DFT-LDA run on ClINiO8 (space group R3), sheet, 1-layer-thick film (remark: doubtful: it includes the strain energy of another functional's geometry) finished: formation energy = -0.1 eV/atom
GGA-PBEsol run on Ge5Si7 (space group P1), neutral Ge vacancy (V_Ge) (site 4 of 5), 24-atom supercell finished: mean outward shift of the defect site's first shell of neighbours = -0.171 Å, largest shift of a host atom = 0.397 Å
PET-OMAD-S (machine-learned potential) run on AsCuPY (space group P4/nmm), (100) facet, t_film = 3.8 Å finished: surface energy = 1.2 J/m2
DFT-LDA run on BiS2Sb3Te4 (space group Cm), Se-for-S substitution (Se_S) (next to 3 Bi), on 1 of 6 sublattice sites finished: calculated widest gap near the Fermi level = 0.367 eV, calculated gap between filled and empty levels = 0.367 eV
PW91 run on palladium silicide PdSi (space group P4/nmm), (001) facet, t_film = 20.1 Å (remark: doubtful: it includes the strain energy of another functional's geometry) finished: surface energy = 0.9 J/m2
GGA-PBEsol run on chalcopyrite CdGeP2 (space group I-42d) finished: lattice constant a = 5.713 Å, lattice constant c = 10.87 Å, density = 4.626 g/cm³, mean distance to the nearest neighbour = 2.390 Å, mean distance from Cd to its 4 nearest neighbours = 2.533 Å [experiment: a = 5.741, c = 10.775 Å (chalcopyrite, 298 K), density 4.48 g/cm³ (chalcopyrite)]
GGA-PBE run on cadmium zinc telluride Cd2ZnTe3 (space group P3m1), (11-20) facet, t_film = 9.1 Å finished: surface energy = 0.2 J/m2
HSE run on zinc blende GeSi, (110) facet, H-passivated thin film, t = 15.8 Å finished: calculated band gap = 1.5 eV [experiment: Si0.5Ge0.5 (alloy, amorphous): optical gap 1.45 eV (film, hydrogenated a-Si,Ge:H, about 50 at.% Ge, glow discharge, Tauc plot)]
SevenNet-l3i5 (machine-learned potential) run on scandium indium aluminum oxide ScIn2AlO6 (space group R3) finished: volume = 12 Å³/atom
GGA-PBEsol run on Cu-Al compound CuAl6 (space group C2/m), (100) facet, t_film = 5.6 Å finished: work function = 4.3 eV
HSEsol run on InSbSe2Te, Sn substituting for Sb in a sheet, 25% Sn finished: calculated gap between filled and empty levels = 0.000 eV
GGA-PBE run on 4H-SiC (space group P63mc), (10-10) surface, 8.0 Å film, hydrogen-capped finished: distance between the film's outermost nuclei other than H = 7.135 Å, shortest distance between two atoms other than H = 1.887 Å
GGA-PBE run on silver selenide AgSe (space group F-43m), (110) facet, t_film = 12.4 Å finished: work function = 5.8 eV
MACE-MPA-0 (machine-learned potential) run on aluminum gallium antimonide AlGaSb2 (space group P3m1) (remark: doubtful: the cell and its end members may not have kept one structure) finished: energy of mixing from AlSb and GaSb in the P63mc structure = -4.416 meV/atom
GGA-PBE run on vanadium niobium oxide VNbO4 (space group P2_1/c), (010) facet, t_film = 9.4 Å finished: density of states within about 0.2 eV of the Fermi level = 0.401 states/eV per atom, spin polarisation near the Fermi level = 98.49 %, largest spin moment on one atom = 1.808 μB
MS2 run on Pb2SSe (space group P4/mmm), (110) facet, t_film = 12.0 Å finished: electron affinity = 3.2 eV
GGA-PBE run on STeW (space group P-3m1) (remark: doubtful: the gap is so narrow that the bands may be inverted) finished: electron effective mass = 0.69 m_e
GGA-PBEsol run on In4S4SeTe (space group P1) (remark: doubtful: it includes the strain energy of another functional's geometry) finished: formation energy = -0.5 eV/atom
r²SCAN run on SrFe2As2 (space group I4/mmm), (101) surface, 11.3 Å film (remark: doubtful: it includes the strain energy of another functional's geometry) finished: surface energy = 1.4 J/m2
DFT-LDA run on Ni-Ag-In compound NiAgIn (space group P3m1), (11-20) facet, t_film = 8.9 Å finished: density of states within about 0.2 eV of the Fermi level = 0.530 states/eV per atom
GGA-PBE run on zirconium platinum silicide ZrPtSi2 (space group Pmn2_1), (100) facet, t_film = 4.1 Å finished: surface energy = 1.2 J/m2
HSE run on AgAsIIn (space group R3m), (11-20) facet, t_film = 8.6 Å finished: calculated smallest direct gap = 2.113 eV
GGA-PBEsol run on NaS (space group Cmcm), Ca substituting for Na (site 2 of 2), under +1.5% of biaxial strain in the (11-20) plane, 6.25% Ca finished: lattice constant a = 4.398 Å, lattice constant b = 7.834 Å, lattice constant c = 10.19 Å, mean distance from the doped site to its 6 nearest neighbours = 2.761 Å, change in volume per atom = -0.436 %
GGA-PBEsol run on zinc blende AlN, (110) facet, t_film = 9.3 Å finished: ionization potential = 5.7 eV [experiment: AlN (P63mc): ionisation energy 9.5 eV (air-exposed epitaxial film, unchanged after sputter and anneal, synchrotron ARUPS)]
PBE+D3(BJ) run on GeS2Se2Si (space group P2_1/m) finished: density = 4.426 g/cm³, mean distance to the nearest neighbour = 2.386 Å, lattice constant a = 6.009 Å, lattice constant b = 3.398 Å, lattice constant c = 11.86 Å, β of the conventional cell = 90.15 °
MACE-MPA-0 (machine-learned potential) run on C14 ZrAl2 (space group P63/mmc) finished: volume = 18 Å³/atom
GGA-PBEsol run on Th-Ni-In compound ThNiIn (space group P-62m), (10-10) facet, t_film = 12.5 Å finished: surface energy = 1.6 J/m2
RPBE run on TiTaSi4 (space group P21/m), (010) surface, 7.1 Å film finished: work function = 4.1 eV
r2SCAN+rVV10 run on GeIrNiSi (space group Pmm2), (110) facet, t_film = 4.5 Å finished: work function = 5.0 eV
GGA-PBEsol run on indium aluminum gallium nitride In3Al2GaN6 (space group Cm) finished: bulk modulus = 159 GPa
GGA-PBEsol run on Zn-In compound ZnIn2 (space group I4/mcm), (101) facet, t_film = 10.5 Å finished: mean distance to the nearest neighbour = 2.799 Å, distance between the film's outermost nuclei = 9.138 Å, shortest distance between two atoms = 2.627 Å
r²SCAN run on Au-Bi compound Au2Bi (space group Fd-3m), Sn-for-Bi substitution (Sn_Bi), on 1 of 8 sublattice sites (remark: doubtful) finished: density of states within about 0.4 eV of the Fermi level = 0.225 states/eV per atom